DFT results

Compound & System & Functional & Remark & Result \\
\hline
zinc-blende Ge₀.₅Si₀.₅ & point defect Ga(Si), ordered model, charge -1, no free-carrier scattering & r2SCAN + T-matrix and Boltzmann transport & this method missed its lab check on dopants that give free carriers; the real, disordered material conducts heat much less well & lattice thermal conductivity at room temperature for a defect concentration of 1 × 10¹⁷ cm⁻³ 128 W m⁻¹ K⁻¹; lattice thermal conductivity κL (300 K, 1e18 defects/cm³) 126 W m⁻¹ K⁻¹; lattice thermal conductivity κl (300 K, 1e19 defects/cm³) 114 W m⁻¹ K⁻¹; 300 K lattice thermal conductivity at a defect density of 1E20 cm-3 72.6 W m⁻¹ K⁻¹; κL at room temperature with 1 × 10²¹ defects/cm³ 31.7 W m⁻¹ K⁻¹ \\
gaseous LuI2 & name: lutetium diiodide & ωB97M-V//ωB97X-D3(BJ) & - & E(cation, optimized) − E(cation, neutral geometry) -0.08 eV; ΔE_relax (anion, neutral geometry → anion geometry) -0.27 eV \\
an adatom of Au on free-standing monolayer 2H-WSe2 & - & r2SCAN+rVV10 & not checked against measurements & E_form (neutral, fcc Au reference) 2.87 eV \\
amorphous-phase AlN & one He atom, at one cell's bottleneck, in a ring of 4 Al and 4 N atoms, centred 1.26 Å from the nearest atom of the undisturbed glass, closest contact He to Al 2.00 Å & r2SCAN+rVV10 & not checked against measurements; a learned potential made the glass; bonds of the glass change & energy barrier for permeation from the gas phase to the highest saddle point on the most favourable path through the glass 2.67 eV; energy barrier for diffusion along the easiest path through the glass (highest point minus lowest-energy site) 2.41 eV; zero-point energy correction to the permeation barrier 0.09 eV \\
exit-channel complex of the protolysis RhCl(CO)₂(g) + HI(g) → RhI(CO)₂(g) + HCl(g) & singlet & ωB97X-D3(BJ) & - & r_Rh–Cl (bond cleaved in the reaction) 2.45 Å; Mayer bond order for the rhodium–chlorine bond that undergoes cleavage in the reaction 0.40; r_H–I (bond cleaved in the reaction) 2.52 Å; Mayer bond order for the hydrogen–iodine bond that undergoes cleavage in the reaction 0.12; Rh–I separation for the bond created by the reaction 2.61 Å; Mayer bond order for the rhodium–iodine bond established in the course of the reaction 0.72 \\
gaseous ZrCl3(OAc)⁻ & doublet, anion of: (acetato)trichlorozirconium & ωB97X-D3(BJ) & - & minimum center–ligand bond length r(Zr–Cl) 2.424 Å; maximum centre-to-ligand Zr–Cl distance 2.462 Å; minimum center–ligand bond length r(Zr–O) 2.257 Å; maximum centre-to-ligand Zr–O distance 2.272 Å; minimum bond angle θ(Cl–Zr–Cl) 105 degrees; largest Cl–Zr–Cl bond angle 115 degrees \\
rock salt AlN with Y on 16.7% of the cation sites & stress-free, one quasi-random Al40Y8N48 cell & PBEsol & not checked against measurements & a-axis lattice constant 4.230 Å \\
gaseous ZnBr & name: zinc monobromide & ωB97M-V//ωB97X-D3(BJ) & - & contribution of zinc 4s atomic orbitals to the molecular orbital holding the excess electron in the relaxed anion 60 %; contribution of bromine 4p atomic orbitals to the molecular orbital holding the excess electron in the relaxed anion 33 %; fraction of the excess-electron orbital not spanned by the occupied free-atom shells at the anion equilibrium geometry 6 %; RMS radius of the excess-electron orbital in the relaxed anion 2.3 Å \\
low-density amorphous InGaZnO₄ (4.75 g/cm³) & Zn atom (bonded to 4 O at 1.88 to 2.06 Å), defect-free, quenched sample 8 & r2SCAN with semicore states & such values missed their lab check; a learned potential made the glass & ⁶⁷Zn quadrupolar coupling constant C_Q 30.1 MHz \\
clean W(110) surface & H2O adsorbed on a full inhibitor layer of trimethoxy(propyl)silane (bound by Si(nPr)(OMe)3 → SiC5H13O2* + CH2O* + ½ H2; 2.0 per nm²), 1.48 nm² cell & rev-vdW-DF2//r2SCAN+rVV10 & r2SCAN+rVV10 missed its lab check on layers' densities and losses; the reference surface relaxed to a lower form & energy of molecular adsorption, with negative values meaning bound -0.30 eV \\
4-atom In nucleus on a Cu(111) substrate & lowest form found, unreacted with the surface & PBEsol & the same calculation in r2SCAN+rVV10 missed its lab check & energy gain per atom on clustering of isolated adatoms (positive if clustering is favourable) 0.07 eV; detachment energy of one atom to an isolated adatom 0.17 eV; average energy per atom needed to remove all atoms of the cluster from the surface to vacuum as free atoms 2.99 eV; fragmentation energy, N → 2 + 2 atoms, both fragments adsorbed 0.26 eV \\
NH₂/NH-terminated a-Si₃N₄ (4.3 NH₂ nm⁻², 4.3 NH nm⁻²) & surface N atom (bonded to 2 Si, and to O of the adsorbate; 1.7 Å below the adsorbate-free surface's top heavy atom) beside intact adsorbed RuO4, coverage 0.86 per nm² & r2SCAN on r2SCAN+rVV10 geometries & one small patch, and a learned potential made the glass; the surface is metastable, as it has a lower form; a bond of the surface opens & net Bader charge of the nitrogen atom in the ground state -1.30 e; Bader charge on N in the core-hole state, including the charge of the hole -1.07 e \\
Si(100)-(2×1)-H phase with all dimers doubly occupied as H–Si–Si–H & band of the symmetric C-H stretch of CH3 bonded to N (one mode per cell) at the reacting site after the step Si-H* + Hf(NEtMe)4 → Si-NEtMe* + HfH(NEtMe)3, 1.2 nm² cell & r2SCAN+rVV10 & not checked against measurements; this method's intensities are noisy on Si and Ge, and weak ones by twofold or more; the product may have lower forms & IR band intensity per simulation cell (electric field along the surface normal) 12 km/mol \\
gaseous MoCl3 & - & r2SCAN-D4//PBE0-D3(BJ) & - & broken-symmetry doublet–quartet energy difference, E(BS doublet) − E(quartet) 52.4 kJ/mol \\
sapphire (Al₂O₃) & point defect Fe(Al), charge +1, spin 1, about C1 symmetry, nucleus: Al with 6 O at 1.84 to 1.99 Å, 2.81 Å from the atom with the most spin & r2SCAN on HSE06 geometries & - & ²⁷Al CQ -1.98 MHz; site spin magnetisation (Voronoi-cell integration) 0.003 electrons \\
gaseous GeH2MeCl & name: chloro(methyl)germane & binary-encounter-Bethe (BEB) theory on Hartree-Fock orbitals with an ωB97M-V threshold & not checked against measurements & electron collisional ionisation rate coefficient in a Maxwellian plasma with kT_e = 2 eV 1.7e-16 m³/s; electron collisional ionisation rate coefficient in a Maxwellian plasma with kT_e = 3 eV 1.7e-15 m³/s; electron collisional ionisation rate coefficient in a Maxwellian plasma with kT_e = 5 eV 1.3e-14 m³/s; electron collisional ionisation rate coefficient in a Maxwellian plasma with kT_e = 10 eV 7e-14 m³/s \\